Computed values

r²SCAN predicts that KSrMn3As3 (potassium strontium manganese arsenide) (space group P4/nmm) has an enthalpy of formation of -0.82 eV/atom.